Compound & Space group & Case & measured & Functional & Calculated direct band gap [eV] \\
\hline
Na$_2$Se & Fm$\bar{3}$m, No. 225 & at the lattice parameters of Na$_2$S & - & hybrid DFT (HSE06) & 3.429 \\
InAl$_2$As$_2$Sb & I$\bar{4}$m2, No. 119 & - & - & rSCAN & 1.101 \\
half-Heusler LiZnAs & - & - & band gap 1.5 eV (direct) & HSE06+D3(BJ) & 1.602 \\
β-SiC & - & -3.6% (001) biaxial strain & unstrained SiC (3C, F-43m): smallest direct gap 6.0 eV (298 K) & GW (G0W0 from PBE) & 5.618 \\
rock-salt NaF & Fm-3m & -1% uniaxial strain along [110] & unstrained NaF (Fm-3m): band gap 11.5 eV & GW (G0W0 from PBEsol) & 10.66 \\
zinc-blende GaAs & F$\bar{4}$3m, No. 216 & - & band gap 1.4 eV (zincblende) & GW (G0W0 from PBE) & 1.336 \\
InCl & Cmcm & - & - & MS2 & 1.073 \\
rock-salt NaBr & Fm-3m & +2% uniaxial strain along [001], other dimensions held & unstrained NaBr (NaCl structure, Fm-3m): band gap 7.5 eV (approximate value) & GW (G0W0 from LDA) & 6.478 \\
CaCN$_2$ & R$\bar{3}$m, No. 166 & - & - & HSE06@PBE & 5.629 \\
ordered Sc$_{0.5}$Al$_{0.5}$N & P3m1, No. 156 & - & - & PW91 & 3.229 \\
rhombohedral BaTiO$_3$ & R3m, No. 160 & uniaxial [0001] strain of +3% & unstrained BaTiO3 (tetragonal, P4mm): smallest direct gap 3.05 eV (single crystal, 298 K, from k^2 extrapolation, optical absorption edge) & hybrid DFT (HSE06) & 4.323 \\
ordered Ga$_{0.75}$Al$_{0.25}$P & P$\bar{4}$3m, No. 215 & at the lattice parameters of Ga$_3$AlAs$_4$ & - & DFT (PBEsol) & 1.127 \\